## α-cristobalite SiO2(101) with 4.9 single silanols per nm², C atom (in C5H13OSi; bonded to 3 H and C; one of 2 alike) of the adsorbed product of the step O-SiMe2(NMe2)* + iPrOH → O-SiMe2(OiPr)* + HNMe2 (earlier: SiMe2(NMe2)2 binds at O-H and loses NMe2 as HNMe2), coverage 0.61 per nm²
PBEsol ΔSCF on r²SCAN+rVV10 geometries results
remark: not checked against measurements; the product may have lower forms
core-level C 1s binding-energy shift (relative to C bonded to 3 H and C in gaseous iPrOH, a mean over 2 such atoms): -0.19 eV